First-principles data

triclinic HfO12Si3Ti2 [P1] / PBEsol / excess enthalpy over a mechanical mixture of P2 TiSiO4 and P2 HfSiO4 1.287 meV atom⁻¹